| crystal | symmetry | case | method | result |
|---|---|---|---|---|
| ordered InP₀.₈As₀.₂(100) surface | Imm2 | thickness t = 8.5 Å | GGA-PBEsol | VBM depth below vacuum 5.1 eV |
| BiSbSeTe₂ | - | neutral missing tellurium atom (V_Te) (next to 1 Bi and 2 Sb) in a sheet, 20-atom supercell | PBE0@PBE | electron affinity χ 3.9 eV |
| Sn₂CuAu | P3̄m1 | - | GGA-PBEsol | N(E) within ~0.2 eV of E_F 0.344 states/eV per atom; mean magnitude of the group velocity on the Fermi surface 11.01 10⁵ m/s |
| V₃TiO₈(010) surface | Immm | thickness t = 9.7 Å | GGA-PBE | N(E) within ~0.2 eV of E_F 0.303 states/eV per atom; degree of spin polarisation around E_F 98.37 %; largest local magnetic moment (spin contribution) 1.320 Bohr magnetons |